First-principles data

Ba2IrO6Sr (space group No. 225)
functional: r2SCAN
energy above the hull (EAH): 10 meV/atom
cohesive energy E_c: 5.31 eV atom⁻¹
ρ: 6.87 g/cc
formation energy E_f calculated with spin–orbit coupling (SOC): -2.309 eV atom⁻¹

C17H10ClN3O2 (space group No. 2)
functional: r2SCAN+rVV10
energy above the hull (EAH): 322 meV/atom
cohesive energy E_c: 5.38 eV atom⁻¹
ρ: 1.66 g/cc